Simulation summary

Crystal	Symmetry	Case	Method	Remark	Result
Pb2Si3C3Sn2	R3m, #160	-	LDA	-	volume per atom 17.7 Å³/atom
CsSnClIBr	P4/mmm, #123	ε_[100] = +1.2%, uniaxial	GGA-PBE	-	calculated Eg (direct) 0.437 eV
macedonite (PbTiO3)	-	-	PBE0	-	calculated Eg (direct) 4.696 eV
ordered BaZr0.5Ti0.5O3	Pmm2, #25	pressure: 2 GPa	rigid-ion Morse (force field)	doubtful	volume per atom 13.7 Å³/atom
ZrNbTi2Si4	Pmm2	-	GGA-PBEsol	-	formation energy -0.56 eV atom⁻¹
ScInBi2O6	R3, #146	+4.5% [0001]/[11-20] shear strain	LDA	-	harmonic mean of the directional hole effective masses 3.296 mₑ
ordered Cd0.2Hg0.8S	I-4m2, #119	-	PET-OMat-S (machine-learned potential)	-	volume per atom 26.8 Å³/atom
ordered Sc0.4In0.4Al0.2N	I4mm, #107	ε_[001] = +1.6%, uniaxial	GGA-PBE	-	energy relative to the unstrained structure 1.623 meV atom⁻¹; σ (uniaxial, tension positive) 2.873 GPa
Ag3BiSe3	R3c	-	PET-OMat-S+D3(BJ) (machine-learned potential)	-	formation energy -0.13 eV atom⁻¹
cochromite (CoCr2O4)	-	-	PBE+U	-	maximum local spin moment 2.940 μ_B
rocksalt HfC	-	-	LDA (VWN)	-	density of states N(E) averaged over approximately EF ± 0.2 eV 0.146 states/eV per atom
Cd2Ge2N3Cl3	R3, #146	-	HSE	-	calculated band-gap energy 2.24 eV
YScAl4N6	Cm, #8	ε_biax = +1.5% in the (001) plane, all other strains zero	GGA-PBE	-	harmonic mean of the directional hole effective masses 0.476 mₑ; energy relative to the unstrained structure 6.373 meV atom⁻¹; half-trace of the in-plane stress tensor (compression negative) 6.562 GPa
antifluorite Mg2C	-	ε_[001] = -3.6%, uniaxial	GGA-PBEsol	without LO-TO splitting	highest Γ-point phonon frequency 434 cm⁻¹
Pb2SiC	Cm, #8	-	LDA	-	shear modulus (VRH average) 22.88 GPa; isotropic Young's modulus in the Voigt–Reuss–Hill (VRH) scheme 62.02 GPa; Poisson's ratio (Hill) 0.355; polycrystalline longitudinal sound velocity 3.299 km s⁻¹; transverse acoustic velocity vT in polycrystalline form 1.564 km s⁻¹; θD from the mean sound velocity 192.4 K
In2AlN3	P-3m1, #164	pressure: 8 GPa	GGA-PBE	-	lattice parameter a 3.136 Å; c lattice constant 7.777 Å; D_calc 7.485 g/cm³; average nearest-neighbor distance 2.193 Å; mean In-site bond distance (CN = 6) 2.290 Å